Simulation summary

We ran B2GP-PLYP-D3(BJ)//ωB97X-D3(BJ) on the gas-phase DEA reaction SiBr2 + e⁻ → SiBr⁻ + Br (remark: not checked against measurements) and found that its thermochemical threshold at 0 K is 2.36 eV.

When the gas-phase dissociative electron attachment e⁻ + 1-C4H8 → CH3CH2CHCH⁻ + H (parent molecule: 1-butene) is calculated with B2GP-PLYP-D3(BJ)//ωB97X-D3(BJ) (remark: not checked against measurements), the thermochemical threshold at 0 K is 3.98 eV.

We ran PBE0-D3(BJ)//ωB97X-D3(BJ) on the gas-phase DI channel e⁻ + GeF(OH) → 2e⁻ + Ge(OH)⁺ + F (remark: not checked against measurements) and found that its thermochemical threshold at 0 K is 12.44 eV.

When the gas-phase dissociative electron attachment e⁻ + CoCl2(NMe3) → CoCl(NMe3)⁻ + Cl is calculated with r²SCAN-D4//ωB97X-D3(BJ) (remark: not checked against measurements), the thermochemical threshold at 0 K is 3.91 eV.